formula, system, functional, remark, "Zn 1s binding energy shift in the initial-state approximation, relative to the Zn mean in the pristine film [eV]", initial-state chemical shift of the Zn 1s XPS binding energy from the same atom's defect-free value [eV]
InGaZnO₄ in the amorphous state, "Zn atom (bonded to 5 O; 3.91 Å from the defect) at an O vacancy holding one H (charge +1; as H on metal; the missing O was bonded to 2 In and 1 Ga; nearest metals Ga at 1.8 Å, In at 2.2 Å, In at 3.0 Å, Ga at 3.7 Å and Ga at 3.7 Å)", DFT-r2SCAN, "not checked against measurements; a learned potential made the glass; without the cell's charged background, about 0.2 eV higher per unit of positive charge; with the core hole its sign may differ", 0.14, 0.10
amorphous indium gallium zinc oxide with an atomic ratio of In:Ga:Zn = 2:1:2, "Zn atom (bonded to 4 O; 3.40 Å from the defect) at an O vacancy (charge 0; the missing O was bonded to 1 In and 2 Ga; nearest metals Ga at 1.2 Å, In at 1.9 Å, Ga at 2.1 Å, Ga at 3.3 Å and Zn at 3.4 Å)", DFT-r2SCAN, not checked against measurements; a learned potential made the glass; it may ionize in a larger cell; with the core hole its sign may differ, 0.14, -0.09
amorphous indium gallium zinc oxide with an atomic ratio of In:Ga:Zn = 5:1:6, "Zn atom (bonded to 5 O; 3.90 Å from the defect) at an O vacancy holding two H (charge +2; as one H on metal and a hydroxyl; the missing O was bonded to 1 In and 3 Zn; nearest metals Zn at 1.8 Å, In at 2.0 Å, Zn at 2.4 Å, Zn at 2.4 Å and In at 3.6 Å)", DFT-r2SCAN, "not checked against measurements; a learned potential made the glass; includes a lasting rearrangement of the glass; without the cell's charged background, about 0.2 eV higher per unit of positive charge; with the core hole its sign may differ", 0.17, 0.35
amorphous ternary oxide containing indium and zinc in a mole ratio of 1 to 3, "Zn atom (neighbours O at 1.94, 1.98 and 2.04 Å; H at 1.72 Å; nearest metal Zn at 2.60 Å; 1.72 Å from the defect) at interstitial H (charge -1; as H on metal; nearest metals Zn at 1.7 Å, Zn at 1.8 Å, Zn at 2.5 Å, Zn at 2.6 Å and Zn at 3.0 Å)", DFT-r2SCAN, "not checked against measurements; a learned potential made the glass; usually not the lowest form at this charge; includes a lasting rearrangement of the glass; without the cell's charged background, about 0.2 eV higher per unit of positive charge; with the core hole its sign may differ", 0.80, -0.40